Computed values

With DFT-HSE06, we obtain for a neutral V$_{N}$ center (next to 2 Ga and 2 In) in indium gallium aluminum nitride (In$_3$Ga$_2$AlN$_6$) (#3) (24-atom cell, chemical potentials of the pure elements) (remark: doubtful: it includes the strain energy of another functional's geometry) an E$_f$ of 2.63 eV. Calculations on Ga$_2$SbAs (#65) with DFT (LDA) yield a volume of 26.7 Å^3/atom. Calculations on ZrNb$_3$C$_2$N$_2$(110) surface (#123) (11.1 Å thick layer) with DFT-PBEsol yield a surface energy of 1.50 J m-2. Calculations on a neutral Ag vacancy in AgZn7Ga4 (P-3m1) (48-atom cell) with N12 yield an electronic DOS in a window of about ±0.4 eV centered on the Fermi energy of 0.318 states/eV per atom. With DFT (LDA), we obtain for rocksalt scandium monoselenide(110) surface (3.8 Å thick layer) a vacuum work function of 3.42 eV. With MS0, we obtain for a neutral V$_{Ir}$ center in Hf$_2$Cr$_3$Ir intermetallic (#194) (36 atoms per supercell) an electronic DOS in a window of about ±0.4 eV centered on the Fermi energy of 0.940 states/eV per atom. Calculations on the (11$\bar{2}$0) surface plane of magnesium mercury beryllium sulfide (MgHgBeS$_3$) (#156) (7.7 Å thick layer) with r2SCAN+rVV10 (remark: doubtful: it includes the strain energy of another functional's geometry) yield a surface energy of 0.39 J m-2. With PET-OMAD-S (machine-learned potential), we obtain for Si$_2$GeSn (#40) a G$_H$ of 31.38 GPa, a Young's modulus (Voigt–Reuss–Hill average) of 80.81 GPa, a Poisson's ratio from the Hill-averaged bulk and shear moduli of 0.288, an estimated Vickers hardness (empirical correlation) of 4.738 GPa, an isotropic aggregate V$_P$ of 4.947 km/s and a transverse wave speed c$_T$ in a polycrystalline solid of 2.701 km/s. With HSE06+D3(BJ), we obtain for Sb substituting for As (site 3 of 3) in ScAs3S6 (P21/m) (1 in 12) a calculated max. energy gap near E$_F$ of 1.271 eV and a calculated E$_{gap}$ (HOMO-LUMO) of 1.271 eV. Calculations on Lu substituting for Sc in Sc2ZnAl3 (R-3m) (1 in 8) with DFT-r2SCAN yield an electronic DOS in a window of about ±0.4 eV centered on the Fermi energy of 0.620 states/eV per atom. With DFT (LDA), we obtain for a neutral Ne$_{i}$ center in In$_2$STe$_2$ (#43) (30-atom cell, chemical potentials of the pure elements) (remark: doubtful: it includes the strain energy of another functional's geometry) an E$_f$ of -0.01 eV. With DFT-HSE06, we obtain for Hf substituting for Zr (15-fold site) in Zr3IrN (Cmcm) (1 in 18) an electronic DOS in a window of about ±0.4 eV centered on the Fermi energy of 0.358 states/eV per atom.